DFT results

According to PBEsol, Ni/Cu(110) (single adatom, 1.5% biaxial compression) (remark: the same calculation in r2SCAN+rVV10 missed its lab check on metal adatoms) has an energy of adsorption from the free atom (negative for stable adsorption) of -4.481 eV.